Ge (space group No. 227), periodically ordered alloy containing 1 Al_Ge per 16 Ge lattice sites, neutral Ge15Al cell of symmetry F-43m, in shear on (111) along [11-2], other stresses relaxed / DFT (r2SCAN) / strain energy (at 21% shear strain): 98.7 meV/atom / strain energy (at 24.5% shear strain): 129.3 meV/atom / strain energy (at 28% shear strain): 161.0 meV/atom / strain energy (at 31.5% shear strain): 193.0 meV/atom / strain energy (at 35% shear strain): 224.8 meV/atom
TaB$_2$ (space group No. 191), diffusion of interstitial Nb / DFT (r2SCAN) / Bader charge of Nb (at the transition state): 0.43 e / magnetic moment of Nb (at the transition state): 0 μB / relaxation volume (at the transition state): 30.1 Å³ / shortest Nb-B distance (at the transition state): 2.03 Å / shortest Nb-Ta distance (at the transition state): 2.64 Å
amorphous Ga-Zn mixed oxide with a molar Ga-to-Zn ratio of 2:1, Ga atom (with a share of the trapped electrons; neighbours O at 1.89, 1.94 and 1.99 Å; nearest metal Ga at 2.44 Å; 3.18 Å from the defect) at interstitial H (charge -1; as a hydroxyl; nearest metals Ga at 2.4 Å, Zn at 2.5 Å, Zn at 2.7 Å, Ga at 3.2 Å and Ga at 3.2 Å) / DFT (r2SCAN) (remark: such values missed their lab check; a learned potential made the glass; metals trap two of the electrons) / quadrupole coupling C_Q of ⁷¹Ga: -26.5 MHz / field-gradient asymmetry η: 0.85
β-Ga$_2$O$_3$, Ga vacancy defect neighboring Ga-site Hf, on the Ga site with 4 O neighbours at a mean 1.84 Å and the Ga site with 4 O neighbours at a mean 1.84 Å, net spin 1 μB at charge -1 and 0 μB at charge -2, in a metastable form at charge -2 / HISS (remark: it has rearranged away from the named sites; one charge is never the lowest (negative U); the host also self-traps holes; such values missed their lab check) / vertical emission energy if radiative (hole capture at charge -2): 1.48 eV / vertical photoionization energy (hole release from charge -1): 4.34 eV
gaseous Mo(CO)5(SMe2)⁺, doublet, cation of: pentacarbonyl(dimethyl sulfide)molybdenum / ωB97X-D3(BJ) / Hirshfeld charge on the Mo atom: 0.27 e / least positive Hirshfeld charge on one carbonyl ligand: 0.05 e / most positive Hirshfeld charge on one carbonyl ligand: 0.10 e / Hirshfeld charge on the dimethyl sulfide ligand: 0.37 e / Hirshfeld spin population on the Mo atom: 0.66 / lowest Hirshfeld spin population on one carbonyl ligand: 0.02
amorphous InGaZnO_x (In/Ga/Zn molar ratio 1/4/1), O atom (bonded to 3 Ga and 1 Zn; 2.94 Å from the defect) at an O vacancy (charge +2; the missing O was bonded to 2 Ga and 1 Zn; nearest metals Ga at 2.3 Å, Zn at 2.4 Å, Ga at 2.6 Å, Ga at 3.5 Å and Ga at 3.6 Å) / LAK on r²SCAN geometries (remark: such values missed their lab check; a learned potential made the glass) / quadrupole coupling C_Q of ¹⁷O: 4.20 MHz
added Ir atom in a-La$_2$Hf$_2$O$_7$, charge +3, mean over cells' lowest sites / DFT (r2SCAN) (remark: this method missed its lab check; a learned potential made the glass) / distance from Ir to its nearest atom: 1.89 Å
V-substituted Si (Fd-3m, dopant site fraction 3.12%, dopant density 1.5×10²¹ cm⁻³), periodic array of neutral dopants, at the undoped r2SCAN lattice, no spin-orbit coupling / TASK on r²SCAN geometries (remark: not checked against measurements; its carriers are neither clearly free nor bound; the valence band edge is ill-defined) / shift on doping of the lowest level into which the valence band edge splits (minority spin): -0.753 eV / spectral weight of the lowest level into which the valence band edge splits (minority spin): 18 % / shift on doping of the second-lowest level into which the valence band edge splits (minority spin): 0.176 eV / spectral weight of the second-lowest level into which the valence band edge splits (minority spin): 73 %